{"formula": "BeIn2SiN4", "sg": "I-42m", "xc": "PET-OMat-S (machine-learned potential)", "lowest Γ-point phonon frequency excluding acoustic modes (imaginary reported as negative) [cm-1]": 153.7}
{"formula": "nickel chromium antimonide NiCrSb2", "sg": "#194", "xc": "DFT-PBEsol", "remark": "not the ground state", "lowest Γ-point phonon frequency excluding acoustic modes (imaginary reported as negative) [cm-1]": 69.26}
{"formula": "Co-Pd-Ni compound Co2Pd5Ni5", "sg": "#12", "xc": "EAM (force field)", "lowest Γ-point phonon frequency excluding acoustic modes (imaginary reported as negative) [cm-1]": 103.3}
{"formula": "barium bismuth sulfide Ba3Bi2S7", "sg": "#139", "xc": "MACE-MPA-0 (machine-learned potential)", "lowest Γ-point phonon frequency excluding acoustic modes (imaginary reported as negative) [cm-1]": -62.85}
{"formula": "CO2", "sg": "#136", "case": "at 1 GPa", "xc": "DFT (LDA)", "lowest Γ-point phonon frequency excluding acoustic modes (imaginary reported as negative) [cm-1]": 143.2}
{"formula": "WRu5Si4", "sg": "P4/mmm", "xc": "DFT-PBEsol", "lowest Γ-point phonon frequency excluding acoustic modes (imaginary reported as negative) [cm-1]": 47.04}
{"formula": "CS2", "sg": "#136", "case": "+2.25% biaxial strain in the (001) plane, other dimensions held", "xc": "r²SCAN+D3(BJ)", "lowest Γ-point phonon frequency excluding acoustic modes (imaginary reported as negative) [cm-1]": 48.75}
{"formula": "C28H20N2O4", "sg": "#15", "case": "at 1.5 GPa", "xc": "PET-OMat-S+D3(BJ) (machine-learned potential)", "lowest Γ-point phonon frequency excluding acoustic modes (imaginary reported as negative) [cm-1]": 34.08}
{"formula": "copper thallium telluride CuTlTe2", "sg": "#115", "xc": "MACE-MPA-0 (machine-learned potential)", "lowest Γ-point phonon frequency excluding acoustic modes (imaginary reported as negative) [cm-1]": 32.51}
{"formula": "Cs-Na-Bi compound CsNa2Bi", "sg": "#225", "xc": "DFT-PBEsol", "lowest Γ-point phonon frequency excluding acoustic modes (imaginary reported as negative) [cm-1]": 51.54}
{"formula": "Ir-Ni-Cu compound IrNi3Cu3", "sg": "#107", "xc": "MACE-MPA-0 (machine-learned potential)", "lowest Γ-point phonon frequency excluding acoustic modes (imaginary reported as negative) [cm-1]": 64.62}
{"formula": "molybdenum phosphide MoP", "sg": "#194", "case": "+2% biaxial strain in the (0001) plane", "xc": "DFT (LDA)", "lowest Γ-point phonon frequency excluding acoustic modes (imaginary reported as negative) [cm-1]": 179.0}
{"formula": "Sc3TlO", "sg": "Pm-3m", "xc": "DFT-PBEsol", "lowest Γ-point phonon frequency excluding acoustic modes (imaginary reported as negative) [cm-1]": 127.9}
{"formula": "NbSI2", "sg": "C2", "xc": "PET-OMAD-S+D3(BJ) (machine-learned potential)", "remark": "doubtful: it relaxed to a cell whose proportions differ from the given one's by over 8%", "lowest Γ-point phonon frequency excluding acoustic modes (imaginary reported as negative) [cm-1]": 56.31}
{"formula": "cesium thallium tantalum selenide CsTl2TaSe4", "sg": "#121", "xc": "DFT (r2SCAN)", "lowest Γ-point phonon frequency excluding acoustic modes (imaginary reported as negative) [cm-1]": 22.18}
{"formula": "UCoGa5", "sg": "P4/mmm", "case": "+3% uniaxial strain along [001], other dimensions held", "xc": "PET-OMat-S (machine-learned potential)", "lowest Γ-point phonon frequency excluding acoustic modes (imaginary reported as negative) [cm-1]": 97.11}